Task: estimate the LDA result for the (10$\bar{1}$0) face of titanium molybdenum carbide TiMoC$_{2}$ (R$\bar{3}$m) (d$_{slab}$ = 5.3 Å) (remark: doubtful: it includes the strain energy of another functional's geometry).
Answer: surface energy γ 3.61 J m⁻²

Q: What does PBEsol give for the (110) face of yttrium copper oxide Y$_{2}$CuO$_{4}$ (Cmce) (d$_{slab}$ = 9.8 Å)?
A: The surface energy γ is 1.56 J m⁻².

Task: estimate the HSE06 result for the (101) face of ordered NbW$_{0.2}$Mo$_{0.8}$ (P4/mmm) (d$_{slab}$ = 12.5 Å) (remark: doubtful: it includes the strain energy of another functional's geometry).
Answer: surface energy γ 3.32 J m⁻²

Task: estimate the PET-OMat-S (machine-learned potential) result for the (11$\bar{2}$0) face of Cu$_{6}$Al intermetallic (R$\bar{3}$m) (d$_{slab}$ = 6.5 Å).
Answer: surface energy γ 1.49 J m⁻²

Q: What does HSE06 give for the (110) face of monoclinic HfO$_{2}$ (d$_{slab}$ = 7.2 Å)?
A: The surface energy γ is 1.42 J m⁻².

Q: What does HSEsol give for the (100) face of Ta$_{8}$Ni intermetallic (I4/mmm) (d$_{slab}$ = 9.5 Å) (remark: doubtful: it includes the strain energy of another functional's geometry)?
A: The surface energy γ is 3.17 J m⁻².

Task: estimate the HSE06 result for the (110) face of La$_{4}$Pd$_{2}$Sn$_{5}$ intermetallic (C2/m) (d$_{slab}$ = 8.6 Å) (remark: doubtful: it includes the strain energy of another functional's geometry).
Answer: surface energy γ 1.10 J m⁻²

Task: estimate the LDA result for the (100) surface of CoNiCu (P4/nmm) (3.7 Å film) (remark: doubtful: it includes the strain energy of another functional's geometry).
Answer: surface energy γ 3.17 J m⁻²